ordered LaAs0.25P0.75(110) (Cmmm, #65), terminated by half a plane of AsP over 2 La by r2SCAN+rVV10 -> surface relaxation Δz of the outer P atoms (relative to the slab center, outward positive) -0.40 Å, surface relaxation Δz of the outer As atoms (relative to the slab center, outward positive) -0.25 Å